{"compound": "K5NaI6O18", "space_group": "P3, no. 143", "system": "spin-paired calculation", "method": "r2SCAN meta-GGA", "E_f [eV atom⁻¹]": -1.0}
{"compound": "Ga2NaF7", "space_group": "Imma, no. 74", "method": "r2SCAN meta-GGA", "net magnetic moment μ [μ_B/atom]": 0.0}
{"compound": "HgRu2Ba2As2", "space_group": "Amm2, no. 38", "method": "r²SCAN+rVV10", "crystal density [g/cm^3]": 7.54, "signed distance to the hull of all other phases (positive above) [meV per atom]": 74, "E_coh [eV atom⁻¹]": 4.27, "DOS(EF) [per eV per atom]": 0.61}
{"compound": "NpSiTe", "space_group": "P21/m", "method": "r2SCAN meta-GGA", "remark": "the magnetic order is undecided", "net magnetic moment μ [μ_B/atom]": 0.0}